DFT results

SCAN gives SnWBa4O8 in P4/mmm an enthalpy of formation of -2.67 eV/atom.